Computed values

| crystal | space group | case | theory | remark | ²⁷Al isotropic hyperfine coupling constant [MHz] | ²⁷Al anisotropic hyperfine constant b (A∥ = a + 2b) [MHz] |
|---|---|---|---|---|---|---|
| theta-Al2O3 | C2/m | vacancy of Al next to interstitial H, charge 0, spin 1, on the Al site with 4 O at a mean 1.77 Å, about C1 symmetry, nucleus: Al with 6 O at 1.85 to 2.02 Å, 1.9 Å from the atom with the most spin, mean of 2 alike | r²SCAN on HSE06 geometries | the isotropic part lacks core polarization | -12.2 | 0.52 |
| wurtzite AlN | - | point defect Re_{Al}, charge -1, spin 5/2, about C3v symmetry, nucleus: Al with 4 N at 1.89 Å, 5.14 Å from the atom with the most spin | HSE06 | the isotropic part lacks core polarization | 2.53 | 0.28 |